Compound  Symmetry  System  Functional  Remark  Result
amorphous indium gallium zinc oxide with an atomic ratio of In:Ga:Zn = 1:2:1  -  O atom (bonded to 2 In and 1 Ga at 1.85 to 2.12 Å), defect-free, quenched sample 7  r2SCAN with semicore states  such values missed their lab check; a learned potential made the glass  ¹⁷O quadrupole coupling constant (C_Q) 5.78 MHz
bare Co(0001) surface  -  surface Co atom (bonded to 9 Co, and to N of the adsorbate; 0.2 Å above the adsorbate-free surface's top heavy atom) beside intact adsorbed NF3, coverage 1.19 per nm²  PBEsol ΔSCF on r2SCAN+rVV10 geometries  its lab check passed, but had no case like this; at best metastable, as a reacted form is lower; about the mean of a spin-split line  Co 2p3/2 relative binding energy (substrate line set to zero) -0.10 eV
the reaction Ti(CH3)2Cp2(g) + 18 SiH2Cl2(g) → TiSi2(s) + 16 SiCl2(g) + 12 CH4(g) + 4 HCl(g)  -  -  rev-vdW-DF2  this method missed its lab check, putting depositions too far uphill  E_elec(products) − E_elec(reactants) 11.91 eV; Gibbs free energy change at 200 °C for gaseous reactants and products each at 1 bar 3.53 eV; Gibbs free energy change at 300 °C for gaseous reactants and products each at 1 bar 1.59 eV; Gibbs free energy change at 400 °C for gaseous reactants and products each at 1 bar -0.31 eV
a-InGaO (In:Ga = 1:5)  -  O atom (neighbours Ga at 1.95 Å (which has 4 O), Ga at 1.98 Å (5 O), Ga at 2.01 Å (5 O), Ga at 2.27 Å (5 O); 3.87 Å from the defect) at an O vacancy (charge +2; the missing O was bonded to 1 In and 2 Ga; nearest metals Ga at 2.4 Å, Ga at 2.6 Å, In at 2.6 Å, In at 3.0 Å and Ga at 3.1 Å)  HSE06 on r2SCAN geometries  such values missed their lab check; a learned potential made the glass; includes a lasting rearrangement of the glass  ¹⁷O quadrupole coupling constant (C_Q) 3.72 MHz; quadrupolar asymmetry 0.44
aqueous Si(OH)3-OSi(OH)3 + H3PO4 reaction (Si–O cleavage, SiO2 cluster model)  -  2 further explicit waters, etchant at 1 mol/L, an alternative to the lowest path found, associative path  r2SCAN-D4/SMD//B3LYP-D4  this method missed its lab check  Δ‡G at 25 °C (greatest increase from the reactants or any preceding local minimum) 66.5 kJ mol⁻¹
GaEt3 adsorbed on fluorinated β-Ga2O3(010), with 2.9 terminal F and 8.7 bridging F per nm²  -  coverage 0.73 per nm², reacted: split into GaC4H10 (on F) and C2H5 (on Ga), 1 Ga-C bond opened  r2SCAN+rVV10  not checked against measurements; the surface is metastable, as it has a lower form; other products may be lower  reactive adsorption energy from the gas (negative if exothermic) -3.10 eV
a bilayer of GaSe-type GaInS2 (S-In-Ga-S from the bottom) on PtSe2 in AbC BccB stacking  -  sites lettered from the bottom, anions in capitals, strained to a common lattice  rev-vdW-DF2  not checked against measurements; sensitive to the choice of valence shells  energy relative to AbC AbbA stacking 6.24 meV per unit cell; interlayer gap Δz between the interfacial atomic planes 3.041 Å
CH3CHCC* → CH3CCC* + H* on Co/Si-terminated CoSi2(110)  -  -  RPBE//rev-vdW-DF2  -  activation energy from the adsorbed reactant 0.77 eV
3C-SiC  -  phosphorus in an interstitial position, charge +1, no free-carrier scattering, 1e20 defects/cm³  r2SCAN + T-matrix and Boltzmann transport  this method missed its lab check on dopants that give free carriers; the defect's scattering is probably a little low; may not be converged in the phonon mesh  LTC at 300 K with the defect modelled as massless and altering only the interatomic force constants 198 W/(m·K)
monoclinic HfO2  -  substitutional niobium on the hafnium site paired with substitutional zirconium on the hafnium site, charge 0, spin 1/2, about C1 symmetry, nucleus: Hf with 7 O at 2.05 to 2.24 Å, 3.39 Å from the atom with the most spin  DD-PBE0 on HSE06 geometries  hardly checked against measurements for such a metal; the isotropic part lacks core polarization  A_iso(¹⁷⁷Hf) 6.00 MHz; dipolar ¹⁷⁷Hf hyperfine coupling constant T (A∥ = a_iso + 2T) 0.50 MHz
amorphous phase of SnO2  -  reaction Sn-O + NH3 → Sn-NH2 + H-O of one molecule with one Sn-O bond, at one 2.05 Å bond picked for a low transition state, with the attacked Sn bonded to 5 O, and the leaving O to 3 Sn at angles of 106° and 126° to the bond  r2SCAN+rVV10  this method missed its lab check on reaction energies; a learned potential made the glass; other bonds change too; the search is unsure in glasses with a metal; the attacked bond doesn't fully break  ΔE_r with respect to the isolated gas molecule and the empty glass host (exothermic if < 0) -0.18 eV
CuAl2  I4/mcm  free-standing 3.11 nm thick (110) film, 29 atomic layers, both faces Al-terminated and cut 1.35 Å above the next Al layer, with 4.9 F atoms/nm² adsorbed in an ordered layer on the top face, 300 K, current along [1-1-1]  RPBE on rescaled r2SCAN geometries  not checked against measurements  ballistic Landauer conductance per unit width at μ − E_F = -0.2 eV 27.2 G₀/nm; ballistic Landauer conductance per unit width at μ − E_F = -0.1 eV 27.9 G₀/nm; ballistic Landauer conductance per unit width at μ − E_F = +0.1 eV 27.8 G₀/nm; ballistic Landauer conductance per unit width at μ − E_F = +0.2 eV 26.6 G₀/nm
transition state of the gas-phase ligand exchange Cu(dmap)2 + SiH2Cl2 → CuH(dmap) + SiHCl2OCH(CH2N(CH3)2)(CH3)  -  doublet path, step 1 of 2; dmap: 1-dimethylamino-2-propoxide  ωB97X-D3(BJ)  -  length of the Cu–O bond that is cleaved in the reaction 2.12 Å; Cu-O Mayer bond order (bond broken by the reaction) 0.25; length of the Si–H bond that is cleaved in the reaction 1.58 Å; Si-H Mayer bond order (bond broken by the reaction) 0.67; Cu-H bond distance (bond that forms during the reaction) 1.88 Å; Cu-H MBO (bond formed on reaction) 0.28
Ag in place of one Si atom in the top plane of the Si/Ti-terminated TiSi(210) surface  -  axes b < c < a  RPBE on rescaled rev-vdW-DF2 geometries  the same calculation in rev-vdW-DF2 missed its lab check on pure metals  formation energy of substitutional Ag on the Si site (referenced to the elemental solids) 1.96 eV; segregation energy E_seg with respect to the same type of site at a depth of 5.0 Å (negative if this site is favoured) -0.50 eV
aqueous-phase Si–C scission by HF2⁻ in the SiF3-CH2Si(OH)3 cluster model of SiC or SiCO  -  3 further explicit waters, etchant at 1 mol/L, associative path  LC-ωPBE-D3(BJ)/SMD//B3LYP-D4  this method missed its lab check  product-complex free energy at 25 °C, referenced to the free reactants -124.9 kJ mol⁻¹
SiO2(101) (α-cristobalite, 4.9 single silanols/nm²)  -  band of the Hf-O stretch of OH bonded to Hf (the highest in wavenumber of 3 such; one mode per cell) at the reacting site after the step O-Hf(C5H5)(OH)2* + H2O → O-Hf(OH)3* + CpH (earlier: HfCp(NMe2)3 binds at O-H and loses NMe2 as HNMe2, then H2O replaces the grafted group's NMe2 with OH, releasing HNMe2 (twice)), 1.6 nm² cell  rev-vdW-DF2  not checked against measurements; the product may have lower forms; less sure, as it couples to atoms that were held  integrated IR absorption intensity per cell, polarised along the surface normal 13 km/mol
a single Ti adatom on diamond(111), with one H on each top C atom  -  -  transition-state theory on HSE06//r2SCAN+rVV10  the same calculation in r2SCAN+rVV10 missed its lab check on barriers; a barrier under about 0.01 eV isn't resolved; the prefactor is assumed, and may be tenfold off; only a scale, as the barrier is under 3 kT  hopping rate per path in the easiest direction at 25 °C 5.3e+12 s⁻¹; hopping rate per path in the easiest direction at 100 °C 6.9e+12 s⁻¹; hopping rate per path in the easiest direction at 250 °C 1e+13 s⁻¹; hopping rate per path in the easiest direction at 400 °C 1.3e+13 s⁻¹
dissociative electron capture by gaseous Mn(CF3)(CO)4 to form the Mn(CF3)(CO)3⁻ anion and neutral CO  -  -  ωB97M-V//ωB97X-D3(BJ)  not checked against measurements; the double hybrid and the other functionals disagree  thermochemical onset at 0 K -0.66 eV
unstrained Si0.25Ge0.75(001) with an overlayer of SiO2  -  O atom (bonded to 2 Si at 1.62 to 1.68 Å with an angle of 161°; 3.4 Å from the defect's centre; 1.8 Å into the amorphous SiO2 from the interface) at a Ge dangling bond (backed by two Ge and one Si) (charge -1; 0.1 Å into the Si0.25Ge0.75 from the interface) in a stack  r2SCAN ΔSCF on HSE06 geometries  atoms' shifts narrowly missed their lab check; one small model of the interface; the alloy is an ordered stand-in  defect-induced shift in the O 1s binding energy of the same atom -0.72 eV
monolayer boron phosphide on a polar monolayer of CuInP2Se6  -  2×2 on 1×1 cells, the polar layer strained to fit, the polar layer's dipole away from boron phosphide, which lies on its side without the Cu  HSE06 on r2SCAN+rVV10 geometries  not checked against measurements  computed VBM–CBM gap 1.19 eV
Sc adatom on free-standing single-layer 1T-PtSe2 with a V_Pt monovacancy  -  -  HSE06+rVV10 on r2SCAN+rVV10 geometries  not checked against measurements; may not be converged; the atom pulls one of the sheet's from its place; from below, a trap on the path costs more to leave; leaving the opening costs more  E_b(top→bottom) through the sheet, referenced to the landing site 4.44 eV; energy barrier for penetration through the sheet from below, measured from the landing site 0.25 eV
amorphous Al2O3 between Mo(110) electrodes with 6.2 more O per nm²  -  O atom (bonded to 2 Al at 1.72 to 1.86 Å and 1 La at 2.29 Å; bonded to the added La; 3.5 Å into the amorphous Al2O3 from the electrode's outer plane) at La on Al's site (2.4 Å into the amorphous Al2O3 from the electrode's outer plane) in a stack  PBEsol ΔSCF on r2SCAN geometries  atoms' shifts narrowly missed their lab check; one small model of the interface; the stack has a lower, rebuilt form; the oxide's binding energies are probably too high  Fermi-level-referenced O 1s binding energy (calibrated with one measured line) 530.82 eV
amorphous indium gallium zinc oxide with an atomic ratio of In:Ga:Zn = 1:1:2  -  12 O atoms (those within 4 Å of the defect) at an O vacancy (charge +2; the missing O was bonded to 4 Zn; nearest metals Zn at 2.2 Å, Zn at 2.5 Å, Zn at 2.6 Å, Ga at 3.3 Å and Ga at 3.6 Å)  r2SCAN  not checked against measurements; a learned potential made the glass; without the cell's charged background, about 0.2 eV higher per unit of positive charge  initial-state contribution to the mean oxygen 1s binding-energy shift from the same atoms in the absence of the defect 0.04 eV
amorphous indium gallium zinc oxide with an atomic ratio of In:Ga:Zn = 1:3:2  -  O atom (bonded to 2 Ga and 1 Zn; 2.89 Å from the defect) at an O vacancy with one H 3.8 Å away (charge -1; as H on metal; the missing O was bonded to 3 Ga; the metals nearest to the vacant site are Ga at 1.4 Å, In at 2.1 Å, Zn at 2.4 Å, Ga at 3.3 Å and Ga at 3.4 Å)  r2SCAN  such values missed their lab check; a learned potential made the glass; metals trap two of the electrons, and in HSE06 such forms are almost never as stable as charge +1  ¹⁷O quadrupole coupling constant (C_Q) 5.14 MHz; quadrupolar asymmetry 0.48
a-InZnO (In:Zn = 1:5)  -  Zn atom (bonded to 4 O; 3.87 Å from the defect) (the higher in coupling of 2 such) at interstitial H (charge +1; as a hydroxyl; nearest metals Zn at 2.4 Å, Zn at 2.4 Å, Zn at 2.6 Å, Zn at 2.6 Å and In at 2.7 Å)  HSE06 on r2SCAN geometries  such values missed their lab check; a learned potential made the glass  C_Q (e²qQ/h) of ⁶⁷Zn 27.7 MHz
perovskite-type SrTiO3/BaZrO3 superlattice with (111) interfaces  -  1 and 1 cation planes in turn, stress-free, space group P1, pseudocubic axes a ≤ b ≤ c  LDA  the same calculation in r2SCAN+rVV10 missed its lab check; its symmetry isn't settled; omits the quantum motion that keeps real SrTiO3 non-polar  frequency of the soft mode polarized along a 32 1/cm; wavenumber of the soft transverse optical phonon polarised along b 25 1/cm; c-axis soft-mode frequency 126 1/cm; fraction of the a-axis ionic permittivity due to the soft mode 0.53; relative contribution of the soft mode to the lattice dielectric constant along b 0.63; soft-mode fraction of the ionic dielectric tensor component ε_ion,cc 0.15
Fe on Mo's site beside a vacancy of Te in free-standing monolayer 2H-MoTe2  -  -  r2SCAN+rVV10  not checked against measurements  formation energy when neutral (from bcc Fe, bcc Mo and solid Te) 3.43 eV
polar orthorhombic (Pca21) HfO2 with Sc on 6.25% of the cation sites and compensating vacancies on 1.56% of the O sites  -  clamped to the polar phase's (111) plane at 0% biaxial strain, in its own lowest orientation, one quasi-random Hf30Sc2O63 cell  r2SCAN+rVV10  not checked against measurements  short lattice constant of the pseudocubic cell 5.025 Å; intermediate pseudocubic lattice parameter 5.054 Å; largest pseudocubic lattice parameter 5.222 Å
bare GaN(10-10) following hydrogen adsorption, 6.1 × 10¹⁴ cm⁻² H added  -  0.99 nm² cell  HSE06//r2SCAN+rVV10  -  change in vacuum level on surface modification, aligned to the potential in the slab interior 0.00 eV
CH3CHI on the (0001) surface of ruthenium precovered with 5.9 CH3 species per nm²  -  1.02 nm² cell  rev-vdW-DF2  an adsorbed state may be short-lived  closest C(ads)–Ru(surf) contact 2.14 Å; closest I(ads)–Ru(surf) contact 2.73 Å; intra-adsorbate C–H bond length 1.10 Å; intramolecular C–C bond length of the adsorbed species 1.52 Å; intra-adsorbate C–I bond length 2.24 Å
(01-12) facet of InF3  -  ligand transfer F* + AlCl2(CH3) → Cl* + AlFCl(CH3), which hands Cl to a top In atom (originally bonded to 6 F), 1.17 nm² cell  r2SCAN+rVV10  -  zero-point correction to the adsorption energy before reaction 0.01 eV
ordered Mg0.75Cd0.25Te  P-43m  substitutional aluminum on the magnesium site, an ordered alloy  r2SCAN+rVV10  this charge state isn't settled  Q_Bader(Al), q = +1 2.03 e; Q_Bader(Al), q = -1 0.69 e